Simulation summary

Task: estimate the r2SCAN result for LaZrPd6 in P4/mmm.
Answer: modulus of rigidity 62.9 GPa, tensile modulus 165 GPa, ν 0.31, crystal density 10.5 g/cm3, bulk modulus of elasticity 145 GPa and universal anisotropy index (5G_V/GR + KV/KR − 6) 0.06

Q: What does r2SCAN give for RbAgTiF6 in P312?
A: The 4p orbital population per Rb atom (occupied states) is 6.0, the barycentre of the filled part of the Rb 4p band referenced to the valence band edge Ev is -8.61 eV, the 4d orbital population per Ag atom (occupied states) is 10, the barycentre of the filled part of the Ag 4d band referenced to the valence band edge Ev is -0.50 eV, the 3d orbital population per Ti atom (occupied states) is 1.7 and the barycentre of the filled part of the Ti 3d band referenced to the valence band edge Ev is -4.91 eV.

Q: What does r2SCAN+rVV10 give for Ac(SH)S in P21/c?
A: The average QTAIM charge of Ac is 2.10 e, the average QTAIM charge of H is -0.03 e and the average QTAIM charge of S is -1.04 e.

Task: estimate the r2SCAN result for Ba2Cu3F12 in P-1.
Answer: stiffness coefficient c45 -3.4 GPa, stiffness coefficient c46 1.0 GPa and stiffness coefficient c56 -1.5 GPa

Q: What does r2SCAN+rVV10 give for Rb6Au2I3Cl in C2/m?
A: The Vzz(Cl) is -0.44 ×10²¹ V/m², the (Vxx − Vyy)/Vzz at the Cl site is 0.12, the abs(CQ) for Cl is 0.875 MHz and the highest zero-field quadrupole resonance frequency of the Cl nuclei is 0.438 MHz.

Task: estimate the r2SCAN result for AgSn2Se3 in Immm.
Answer: minimum Ag–Se interatomic distance 2.88 Å and minimum Sn–Se interatomic distance 2.88 Å

Q: What does r2SCAN give for ZrRuRhPt in Pmmm?
A: The minimum Rh–Pt interatomic distance is 2.78 Å and the minimum Zr–Ru interatomic distance is 2.78 Å.

Q: What does r2SCAN+rVV10 give for Na2ZrBr6 in R-3?
A: The energy offset between the first and second valence bands is 0.15 eV.

Q: What does r2SCAN+rVV10 give for CaBiS2F in P4/nmm?
A: The stiffness coefficient c11 is 131 GPa, the stiffness coefficient c12 is 52.4 GPa, the stiffness coefficient c13 is 34.8 GPa, the stiffness coefficient c33 is 83.1 GPa, the stiffness coefficient c44 is 14.8 GPa and the stiffness coefficient c66 is 64.1 GPa.

Q: What does r2SCAN give for LaNi2SnGe in P4/nmm?
A: The La-5d N(EF) per eV per La atom is 0.71, the La-4f N(EF) per eV per La atom is 0.085, the Ni-3d N(EF) per eV per Ni atom is 0.65, the Sn-5s N(EF) per eV per Sn atom is 0.028, the Sn-5p N(EF) per eV per Sn atom is 0.26 and the Ge-4s N(EF) per eV per Ge atom is 0.027.

Q: What does r2SCAN+SOC give for Si in Cmcm?
A: The valence-band spin-splitting energy is 0.00 meV, the valence-band spin-splitting strength αv is 0.00 eV Å, the conduction-band spin splitting Δc is 0.00 meV and the k-linear conduction-band spin-splitting coefficient is 0.00 eV Å.

Task: estimate the r2SCAN result for Zr2MnRh in P4/mmm.
Answer: magnetic moment 0.47 μB/atom